| Formula | Symmetry | Case | Theory | Remark | Result | experiment |
|---|---|---|---|---|---|---|
| Sc₄Al₃GaO₁₂ | P1̄, No. 2 | - | PBEsol | - | bulk modulus 214 GPa | - |
| BaInGaTe₄ | P4̄2m, No. 111 | - | PBEsol | without LO-TO splitting | top optical phonon 211 cm⁻¹ | - |
| Na₂AuCoO₄ | Cm, No. 8 | +1.5% equibiaxial strain in (100), other strain components zero | r²SCAN+rVV10 | - | largest spin moment on one atom 1.624 μB; energy relative to the unstrained cell 2.222 meV/atom; mean in-plane stress, positive in tension 1.700 GPa | - |
| AgScSnO₄ | I4̄, No. 82 | - | HSE06 | - | mean electron mass 0.55 electron masses | - |
| D022 VPd₃ | - | +3% [100]/[001] shear strain | r2SCAN | - | lowest optical phonon at the zone centre (negative if imaginary) 142.5 cm⁻¹ | - |
| HfTa₂Zr₃N₆ | P6̄m2, No. 187 | lattice parameters set to HfTa₂Nb₃N₆ values | PBEsol | - | calculated band gap 0.00 eV | - |
| InGa₄P₂As₃ | R3m, No. 160 | external pressure of 1 GPa | LDA | - | calculated band gap 0.53 eV | - |
| CrB-type niobium monoboride | - | +4.5% equibiaxial strain in (010), other strain components zero | r2SCAN | - | calculated band gap 0.00 eV | unstrained NbB (B_f, Cmcm): band gap 0 eV (a metal, no gap) |
| Y₂TeSe | R3m, No. 160 | +1.5% [112̄0] uniaxial strain | HSE12s | - | density of states within about 0.2 eV of the Fermi level 0.110 states/eV per atom; energy relative to the unstrained cell 1.641 meV/atom; uniaxial stress, positive in tension 1.325 GPa | - |
| In₂Ga₃N₅ | R3m, No. 160 | - | r2SCAN | - | energy of formation -0.34 eV per atom | - |
| KZn₂BO₃Cl₂ | R32, No. 155 | (0001) in-plane biaxial strain of +1.5% | PBE0 | without LO-TO splitting | top optical phonon 1258 cm⁻¹ | - |
| CsSrH₂F | P4/mmm, No. 123 | external pressure of 1 GPa | r2SCAN | - | calculated smallest direct gap 3.118 eV | - |
| Sr₃TiAl₂O₉ | P3̄m1, No. 164 | (0001) in-plane biaxial strain of -0.5% | rSCAN | - | density of states within about 0.4 eV of the Fermi level 0.537 states/eV per atom | - |
| YCu3Zn2 | Cmmm | - | r2SCAN | - | energy of formation -0.30 eV per atom | - |
| Sn₆SiO₈ | F4̄3m, No. 216 | - | SOGGA11 | - | mean electronic relative permittivity 5.767; long-wavelength refractive index (mean over directions) 2.401; birefringence (extraordinary less ordinary index) 0.000 | - |
| Sn₃Te₂I₂ | C2/m, No. 12 | - | r2SCAN | - | energy of formation -0.43 eV per atom | - |